Calculated properties

With B2GP-PLYP-D3(BJ)//ωB97X-D3(BJ), we obtain for the gas-phase ion-pair formation e⁻ + Nb(O)HEt2 → Nb(O)HEt⁻ (rearranged) + C2H5⁺ + e⁻ (remark: not checked against measurements) a thermochemical threshold energy at 0 K of 10.04 eV.
Calculations on Be substituting for Ga next to an As vacancy in zinc-blende GaAs (No. 216) (q = -1, S = 1/2, approximate Cs symmetry) with PBEsol on HSE06 geometries (remark: this charge is never the stable one) yield a net spin on all the As atoms of 0.37 electrons, a net spin on all the Be atoms of 0.00 electrons and a net spin on all the Ga atoms of 0.63 electrons.
With HSE06 (partly with r²SCAN force constants) + T-matrix and Boltzmann transport, we obtain for Sb substituting for Zn in sphalerite ZnTe (charge state +1, free-carrier scattering neglected, defect concentration 1 × 10²⁰ cm⁻³) (remark: the same calculation in r2SCAN missed its lab check on dopants that give free carriers; the defect's scattering is probably a little low; from a small supercell, whose images affect the defect strongly) a mean phonon-defect scattering rate (0.5 THz) of 1.9 ns⁻¹, a mean phonon-defect scattering rate (1 THz) of 210 ns⁻¹, a mean phonon-defect scattering rate (1.5 THz) of 65 ns⁻¹ and a mean phonon-defect scattering rate (2 THz) of 39 ns⁻¹.
Calculations on polar orthorhombic (Pca21) Hf0.5Zr0.5O2 with Gd on 6.25% of the cation sites, Ti on 3.12% of the cation sites and compensating vacancies on 1.56% of the O sites (stress-free, one quasi-random Zr15Hf14Gd2TiO63 cell, single domain, axis 1 the long one and 3 along the polarization as counted from fluorite) with HSE06 (remark: not checked against measurements) yield an elastic constant C44 of 81 GPa, an elastic constant C55 of 51 GPa and an elastic constant C66 of 109 GPa.
With HSE06 + one-dimensional multiphonon theory, we obtain for a substitutional Sb atom next to a substitutional Te atom in c-Si (μ_tot(q = +1) = 0 μB, μ_tot(q = 0) = 1 μB) (remark: it has rearranged away from the named sites; depends on the cell's size; from an extrapolated curve; near or past the s-wave limit, so it only shows fast capture; such values missed their lab check badly, and real capture can be far faster) a direct multiphonon capture cross-section at 300 K (electron capture at charge +1) of 2.8e-13 cm², a direct multiphonon capture cross-section at 150 K (electron capture at charge +1) of 4.3e-13 cm², a direct multiphonon capture cross-section at 450 K (electron capture at charge +1) of 2.1e-13 cm², a direct multiphonon capture coefficient at 300 K (electron capture at charge +1) of 5.9e-06 cm³/s and an activation energy of the capture cross-section near 300 K (electron capture at charge +1) of -0.02 eV.
With PBEsol with a finer k-mesh on r²SCAN+rVV10 geometries, we obtain for a shorted capacitor of polar (Pca21) HfO2 (001) between W(110) electrodes (8 cation planes thick, bcc W strained to fit the film, abrupt single-domain model, polarization counted from cubic fluorite, with 1/2 O removed for each outermost cation at its top interface, polarized away from the top interface) (remark: the same calculation in HSE06 missed its lab check) an electron barrier (interface that the polarization points away from) of 1.59 eV, an electron barrier (interface that the polarization points toward) of 2.10 eV, a hole barrier (interface that the polarization points away from) of 2.81 eV and a hole barrier (interface that the polarization points toward) of 2.31 eV.
With optB88-vdW on rev-vdW-DF2 geometries, we obtain for an ordered monolayer of the carboxylic acid C9H18O2 (R-COOH → RCOO* + ½ H2, R = octyl) on bare Rh(111) (5.36 molecules per nm², 1 per cell) (remark: this kind of calculation missed its lab check; such changes were mostly too negative; noisy by about 0.05 eV) a change in work function on coating of -1.71 eV.
With B2GP-PLYP-D3(BJ)//ωB97X-D3(BJ), we obtain for the gas-phase dissociative ionization e⁻ + VO(OEt)3 → V(OEt)3⁺ + O + 2 e⁻ (remark: not checked against measurements) a thermochemical threshold energy at 0 K of 13.04 eV.
With PBE0-D3(BJ)/SMD//B3LYP-D4 with 12 explicit outer waters, we obtain for C2H4NO2⁻ binding to [Pb(C2H4NO2)(H2O)3]⁺ in water to give [Pb(C2H4NO2)2] with release of 3 H2O (ligand, in any protonation state: glycinate) (remark: the same calculation in ωB97M-V/SMD missed its lab check; the method's mean absolute error on like measurements is 3.3 log units) a log10 of the binding constant at 25 °C of 4.0.
Calculations on Sc substituting for Si next to a Si vacancy in 4H-SiC (Si h site and Si k site, spin polarization 2 μB at q=-1, 3 μB at q=-2, metastable atomic arrangement at q=-1) with HSE06 + one-dimensional multiphonon theory (remark: the same atoms are lower as another defect; may be a broken-symmetry spin state; the spin is unsure; the pair isn't bound at some charges; other routes probably dominate; such values missed their lab check badly, and real capture can be far faster) yield a direct multiphonon capture cross-section at 300 K (hole capture at charge -2) of 5.6e-23 cm², a direct multiphonon capture cross-section at 150 K (hole capture at charge -2) of 5.9e-23 cm², a direct multiphonon capture cross-section at 450 K (hole capture at charge -2) of 1.1e-22 cm², a direct multiphonon capture coefficient at 300 K (hole capture at charge -2) of 5.1e-16 cm³/s and an activation energy of the capture cross-section near 300 K (hole capture at charge -2) of 0.02 eV.
With RPBE on r²SCAN geometries, we obtain for Sn_W substitutional defect in amorphous WSi2 (arithmetic mean over sites) (remark: not checked against measurements; a learned potential made the glass) a substitution energy (against bulk Sn and bulk W) of 2.48 eV.
Calculations on the band of the bend of OH bonded to Si (mixed with the Si-O stretch of OH bonded to Si; the lower in wavenumber of 2 such; one mode per cell) at the reacting site before the step Hf-O-H* + AlMe3 → Hf-O-AlMe2* + CH4 (earlier: HfCl4 binds at O-H and loses Cl as HCl, then H2O replaces the grafted group's Cl with OH, releasing HCl (three times)) on hydroxylated α-cristobalite SiO2(101) (single silanols, 4.9 OH/nm²) (cell covering 1.6 square nanometres) with r²SCAN+rVV10 (remark: such values missed their lab check in r2SCAN+rVV10) yield a harmonic wavenumber of 987 cm-1.
Calculations on interstitial H near the interface of pseudomorphic Si on Si0.75Ge0.25(001) (4.1 Å deep in Si0.75Ge0.25 from interface 1, bonded to 2 Si in the +1 charge state and to 1 Si in the -1 state) with TASK (remark: one site in one model; the same calculation in HSE06 missed its lab check) yield a transition level above valence band of Si0.75Ge0.25 (+1/-1) of 0.40 eV.
With rev-vdW-DF2//r²SCAN+rVV10, we obtain for the removal of one surface atom as H2O(g) on initially bare anatase TiO2(001) surface at an adsorbed HCl coverage of 10.9 nm⁻² (simulation cell with a 1.28 nm² cross-section parallel to the surface) (remark: not checked against measurements; a rebuilt layer, which a real surface needn't reach; an upper bound; may include the layer's own relaxation; the starting surface has a lower form) a removal energy (at the easiest site found, with any ligands taken from the surface) of 0.75 eV.
With r2SCAN, we obtain for Be-substituted ZnO (P63mc, Zn-site dopant fraction 1.39%, dopant density 5.9×10²⁰ cm⁻³) (neutral dopants arranged periodically, cell fixed to the undoped r2SCAN cell) (remark: not checked against measurements) a mean linear lattice strain if the cell were freed of -0.242 %, a lattice strain along c if the cell were freed of -0.238 %, a lattice strain perpendicular to c if the cell were freed of -0.244 %, a linear lattice strain per dopant density of -4.12 Å³ and a theoretical change in the band gap from the dopants' lattice strain alone of 0.011 eV.
Calculations on gaseous InEt2Cl (name: chlorodiethylindium) with G0W0@ωB97X-D3(BJ)//ωB97X-D3(BJ) (remark: not checked against measurements) yield a binding energy of occupied level 8 (counted from the highest, with levels of like energy grouped) of 15.3 eV, a binding energy of occupied level 9 (counted from the highest, with levels of like energy grouped) of 20.1 eV, a binding energy of occupied level 10 (counted from the highest, with levels of like energy grouped) of 23.0 eV, a binding energy of occupied level 11 (counted from the highest, with levels of like energy grouped) of 23.8 eV, a binding energy of occupied level 12 (counted from the highest, with levels of like energy grouped) of 24.5 eV and a binding energy of occupied level 13 (counted from the highest, with levels of like energy grouped) of 24.7 eV.
With LAK on r²SCAN geometries, we obtain for an O atom (bonded to 1 Ga and 3 Zn; 3.14 Å from the defect) at an O vacancy holding two H (charge +2; as one H on metal and a hydroxyl; the missing O was bonded to 4 Zn; nearest metals Zn at 1.9 Å, Zn at 1.9 Å, Zn at 2.3 Å, Zn at 2.9 Å and Zn at 3.1 Å) in non-crystalline Ga-Zn oxide of metal composition Ga:Zn = 1:5 (remark: such values missed their lab check; a learned potential made the glass) a quadrupole coupling C_Q of ¹⁷O of -3.37 MHz.
Calculations on H* on Ru(10-15) with 17.7 pre-adsorbed Si* per nm² (1.35 nm² of surface per periodic cell) with rev-vdW-DF2 (remark: the surface itself rearranges; the layer rearranges into a lower form than its reference; the layer is metastable) yield a net Bader charge on the adsorbate of -0.62 e, a work function change on adsorption of -0.02 eV and a highest harmonic wavenumber of the adsorbate of 2056 cm-1.
With r2SCAN, we obtain for Ga substituting for Al next to N substituting for O in α-Al2O3 (No. 167) (C1 geometry, q = +4) a mean distance from N to 2 O neighbours (for the defect's N) of 1.381 Å and a net spin moment of 1 μB.
With r2SCAN, we obtain for an O atom (bonded to 2 Ga and 1 Zn at 1.83 to 1.95 Å) (the highest in coupling of 4 such) in amorphous Ga-Zn oxide (Ga:Zn = 2:1) (defect-free, quenched sample 6) (remark: such values missed their lab check; a learned potential made the glass) a quadrupole coupling C_Q of ¹⁷O of 5.56 MHz and a field-gradient asymmetry η of 0.21.
With RPBE//rev-vdW-DF2, we obtain for SiH2I2 on CoSi(100) (Co/Si termination) precovered by 1,4-diisopropyl-1,4-diazabutadiene at 0.6 per nm² (1.56 nm² cell, iPr-dad: 1,4-diisopropyl-1,4-diazabutadiene) (remark: the same calculation in rev-vdW-DF2 missed its lab check on clean surfaces; an adsorbed state may be short-lived; it may split as it lands) an adsorption energy (negative if bound) of -1.12 eV.
Calculations on interstitial H near the Ge(001)/Al2O3 interface (0.2 Å into the Ge from interface 1, the upper (001) face of Ge against Al2O3, bonded to 1 O at charge +1, bonded to 1 Ge at charge -1) with HSE06 (remark: one site in one model; a metastable level; not converged with the cell's size; this method missed its lab check) yield a transition level above valence band of Ge (0/-1) of 0.05 eV, a transition level below conduction band of Ge (0/-1) of 0.62 eV, a transition level above valence band of amorphous Al2O3 (0/-1) of 2.33 eV and a transition level below conduction band of amorphous Al2O3 (0/-1) of 3.11 eV.
With r²SCAN+rVV10, we obtain for a surface O atom (bonded to 4 Mg, and to Sn of the adsorbate; 0.4 Å above the adsorbate-free surface's top heavy atom) beside intact adsorbed Sn(NMe2)4 on bare MgO(100) (coverage 0.71 per nm²) a shortest bond length O-Mg of 2.18 Å, a longest bond length O-Mg of 2.24 Å and a bond length O-Sn (to the adsorbate) of 2.25 Å.
With ωB97M-V/SMD//B3LYP-D4, we obtain for the oxidation of the Ge–Sn bond in the GeSn cluster model GeH2(OH)-SnH3 by H2O2 in aqueous solution (3 additional H2O treated explicitly, etchant at 1 mol dm⁻³, oxidation in one elementary step as an alternative to the lowest route found) (remark: this method missed its lab check) a Gibbs energy barrier at 25 °C (largest rise from the reactants or any minimum reached first) of 139.0 kJ/mol.